DFT results

2H-ZnSe(112̄0) surface, 7.9 Å slab
functional: PBE
calculated band gap Eg: 2.22 eV
measured: bulk ZnSe (wurtzite, P63mc): band gap = 2.8 eV (300 K, direct)

CuCrS₂(112̄0) surface in R3m, no. 160, 6.9 Å slab
functional: r²SCAN
conduction band minimum below the vacuum level: 4.98 eV

NiSi(001) surface in Pmmn, no. 59, 4.7 Å slab
functional: PBEsol
surface energy γ: 1.93 J m⁻²

Sn₂CGe(112̄0) surface in R3m, no. 160, 7.8 Å slab
functional: PBEsol
ionization energy: 4.29 eV

Sc3Al2N5 in I4/mmm
functional: PET-MAD-S 1.6+D3(BJ) (machine-learned potential)
heat of formation: -1.86 eV/atom

ZrAsP in Pmc2₁, no. 26
functional: PBEsol
calculated band gap Eg: 0.00 eV

Pd4Te5Se3 in P3m1
functional: PET-OMAD-S (machine-learned potential)
average volume per atom: 22.0 Å3/atom

anatase-type ZrO₂(110) surface, 7.1 Å slab
functional: RPBE
conduction band minimum below the vacuum level: 2.41 eV
measured: ZrO2 (phase not stated): electron affinity = 2.5 eV

ordered Sc₀.₅In₀.₅N in P4/mmm, no. 123
functional: r²SCAN+D3(BJ)-ATM
heat of formation: -1.06 eV/atom

RuRhAl₂ in P4/mmm, no. 123
functional: PBEsol
remark: doubtful
density of states within about 0.4 eV of the Fermi energy: 0.407 states/eV per atom

Al3PAs2 in I-4m2, (100) surface, 10.0 Å film
functional: revPBE
ionization energy: 5.32 eV

Mg₃P₂(112̄0) surface in P3̄m1, no. 164, 8.3 Å slab
functional: PBEsol
calculated lowest direct bandgap: 0.907 eV
measured: bulk Mg3P2 (Ia-3): band gap = 1.6 eV (approximate value)